ScNiZnAl (F-43m) / HSE12 / average volume per atom 14.8 Å³/atom
HgInGa4Se8 (mercury indium gallium selenide) (#111), under biaxial strain of +1% in the (001) plane / DFT-r2SCAN / density of electronic states g(E) within roughly 0.4 eV on either side of the Fermi level 0.256 states/eV per atom / strain energy per atom 0.802 meV/atom / ⟨σ∥⟩ (tension positive) 0.494 GPa
Ga3Se2 (gallium selenide) (#166) / DFT (LDA) / density of electronic states g(E) within roughly 0.2 eV on either side of the Fermi level 0.268 states/eV per atom
Ca2Pd6Ga (C2/m) / DFT-r2SCAN / average volume per atom 18.0 Å³/atom
LaAuAg (I4mm) / OFR2 (remark: doubtful: it includes the strain energy of another functional's geometry) / formation enthalpy -0.53 eV per atom
KAlSiO4 (I-4), -1.5% biaxial strain in the (001) plane, other dimensions held / mBEEF / orientationally averaged effective hole mass (harmonic average) 2.627 m0 / median of the optical transition energies 14.08 eV
C2H3AuClN (#11), external pressure of 1.5 GPa / DFT (LDA) / theoretical band gap Eg 3.30 eV
Zr2Mn intermetallic (#139) / DFT-r2SCAN / calculated density 7.149 g/cm^3 / mean nearest-neighbour distance 2.748 Å / a-axis length 3.223 Å / cell parameter along the c axis 10.62 Å / mean distance d_avg of the 14 nearest atoms from the Zr site 3.107 Å
Ag4IrNiAl6 intermetallic (#99) / DFT-HSE06 / density of electronic states g(E) within roughly 0.4 eV on either side of the Fermi level 0.247 states/eV per atom
La4AlSbSe2 (#10) / SevenNet-l3i5 (machine-learned potential) / lowest Γ-point phonon frequency excluding acoustic modes (imaginary reported as negative) 57.47 cm⁻¹
La3B2C2N2 (C2/m) / MACE-MPA-0 (machine-learned potential) / average volume per atom 16.0 Å³/atom
Sc2Ir2Zn intermetallic (#71), same cell size and shape as Sc2Co2Zn / PBEsol+SOC / theoretical band gap Eg 0.00 eV